Within DFT-r2SCAN, B20 RhGe (P213) is found to have a states at the Fermi level per eV per atom of its element (Rh 4d) of 0.21, a states at the Fermi level per eV per atom of its element (Ge 4s) of 0.016 and a states at the Fermi level per eV per atom of its element (Ge 4p) of 0.067.

Within DFT-r2SCAN, Fe2As (P4/nmm) is found to have a resistivity times mean free path along worst axis of 29.1 ×10⁻¹⁶ Ω m².